{"compound": "In₂O₃", "space_group": "C2/m", "measured": "In2O3 (cubic, Ia-3): density 7040 kg/m³", "method": "r2SCAN", "lattice constant a [Å]": 13.70, "lattice constant b [Å]": 3.309, "lattice parameter c [Å]": 8.317, "mass density [g/cc]": 7.485, "mean distance to the closest neighbouring atom [Å]": 2.139, "∠(a, c) of the conventional cell [deg]": 101.5}
{"compound": "Pb₃CdS₂Se₂", "space_group": "R3m", "method": "LDA", "remark": "doubtful: it includes the strain energy of another functional's geometry", "formation enthalpy [eV atom⁻¹]": -0.53}